Crystal, Space group, System, Functional, Remark, Result
hexagonal Cu₂GaFeO₄, "P-6m2, #187", under +2.25% shear between [1-100] and [0001], r2SCAN meta-GGA, -, net magnetic moment μ 0.62 Bohr magnetons per atom
InAl7As7P, Cm, -, GLLB-SC, -, directional harmonic mean hole mass ⟨1/m_h*⟩⁻¹ 0.322 m₀
orthorhombic NbMoSe₄, "Amm2, #38", -, rev-vdW-DF2, doubtful: it includes the strain energy of another functional's geometry, E − E(Pmmn ordering) 2.789 meV/atom
KAgCl3, R-3c, +1.6% biaxial strain in the (0001) plane, DFT-LDA, -, D(E) averaged from about 0.2 eV below to about 0.2 eV above E_F 0.278 states/eV per atom; total energy per atom referenced to zero strain 1.946 meV/atom; average in-plane stress (σ_xx + σ_yy)/2 (tensile > 0) 0.848 GPa
orthorhombic InLiO, "Pmmm, #47", external pressure of 2.5 GPa, DFT-LDA, -, volume per atom 12.5 Å3/atom
tetragonal Au₄Cu₄Ge, "I4/mmm, #139", -, MACE-MPA-0 (machine-learned potential), -, incompressibility 118 GPa
tetragonal SrLaVO₄, "I4mm, #107", -, GGA-PBEsol, -, D(E) averaged from about 0.4 eV below to about 0.4 eV above E_F 0.330 states/eV per atom; spin polarization around the Fermi energy 57.33 %; Hill-averaged shear modulus G_H 77.16 GPa; VRH Young's modulus 198.7 GPa; largest on-site spin moment 1.291 μ_B; ΔE (vs. Cmmm phase) -4.95 meV/atom
CaAl2S4, I4/m, -, GGA-PBEsol, -, effective mass of electrons 0.31 m₀
trigonal WSi₂C₃, "P3m1, #156", external pressure of 6 GPa, GGA-PBEsol, -, D(E) averaged from about 0.4 eV below to about 0.4 eV above E_F 0.258 states/eV per atom
monoclinic SrGe₂Br₆, "C2/m, #12", -, rev-vdW-DF2, -, volume per atom 32.0 Å3/atom
tetragonal Pd₆PbSb, "P4/mmm, #123", -, GGA-PBEsol, -, volume per atom 16.1 Å3/atom
rhombohedral RbReF₆, "R-3m, #166", -, optB86b-vdW, -, net magnetic moment μ 0.25 Bohr magnetons per atom